DFT results

PBEsol ΔSCF on r2SCAN+rVV10 geometries run on AlN (0001) face with adsorbed fluorine (F/top-layer Al atomic ratio = 0.75), O atom (bonded to H and C, and to Al of the surface; donating an H bond to F) of intact adsorbed EtOH, at a coverage of 1.00/nm² (remark: not checked against measurements; the slab has an unscreened polarization field; a bond of the surface opens) finished: core-level O 1s binding-energy shift (relative to O bonded to H and C in gaseous EtOH) = 0.96 eV
hybrid DFT (HSE06) run on 4H-carborundum (P63mc), carbon-site nitrogen adjacent to a carbon-on-silicon antisite defect (N_C–C_Si), 4H polytype, charge 0, spin 1/2, on the hexagonal site of C and the quasi-cubic site of Si, about Cs symmetry, nucleus: Si with 4 C at 1.88 to 1.91 Å, 2.66 Å from the atom with the most spin finished: net spin on the atom (in its Voronoi cell) = 0.038 electrons, net s spin on the atom (in its PAW sphere) = 0.006 electrons, net p spin on the atom (in its PAW sphere) = 0.009 electrons, net d spin on the atom (in its PAW sphere) = 0.007 electrons